compound & theory & remark & single-path hopping rate in the most favourable direction at 25 °C [s⁻¹] & single-path hopping rate in the most favourable direction at 100 °C [s⁻¹] & single-path hopping rate in the most favourable direction at 250 °C [s⁻¹] & single-path hopping rate in the most favourable direction at 400 °C [s⁻¹] \\
\hline
a single Cu adatom on Cu(111) with a quarter monolayer of Cl & transition-state theory on PBEsol with r2SCAN+rVV10's prefactor & not checked against measurements; the added element's arrangement is assumed & 2.3e+08 & 1.7e+09 & 1.6e+10 & 5.4e+10 \\
isolated Cu adatom on Co(0001) with 25% Pb in the top layer & transition-state theory on RPBE & not checked against measurements; the added element's arrangement is assumed & 32000 & 1.2e+06 & 7.4e+07 & 7.3e+08 \\
a single Cu adatom on Ru(0001) with a quarter monolayer of S & transition-state theory on r2SCAN+rVV10 & not checked against measurements; the added element's arrangement is assumed & 1.3e+08 & 8.2e+08 & 6.7e+09 & 2.1e+10 \\
single Cu atom adsorbed on the Cl-passivated Si(100)-2×1 surface with one Cl per dimer atom & transition-state theory on rev-vdW-DF2 with r2SCAN+rVV10's prefactor & the same calculation in r2SCAN+rVV10 missed its lab check on barriers; the adatom is metastable, as it's lower once it enters or rearranges the surface & 4.1e+09 & 1.7e+10 & 8.7e+10 & 2.2e+11 \\
a single Ru adatom on one layer of pseudomorphic Ti on Ta(110) & transition-state theory on r2SCAN+rVV10 with PBEsol's prefactor & not checked against measurements; the added element's arrangement is assumed & 2500 & 140000 & 1.5e+07 & 1.9e+08 \\
single Cu adatom on a 1-ML pseudomorphic Ag overlayer on Mo(110) & transition-state theory on RPBE with r2SCAN+rVV10's prefactor & not checked against measurements; the clean slab's structure differs between functionals; the added element's arrangement is assumed & 3.7e+08 & 2.2e+09 & 1.6e+10 & 4.8e+10 \\
single Ru adatom on a 1-ML pseudomorphic Pd overlayer on W(110) & transition-state theory on RPBE with r2SCAN+rVV10's prefactor & not checked against measurements; the added element's arrangement is assumed & 1.7e+06 & 2.9e+07 & 7.3e+08 & 4.4e+09 \\
individual molybdenum adatom on a two-monolayer pseudomorphic ruthenium film on Rh(111) & transition-state theory on PBEsol & not checked against measurements; the added element's arrangement is assumed & 170 & 20000 & 4.4e+06 & 8.8e+07 \\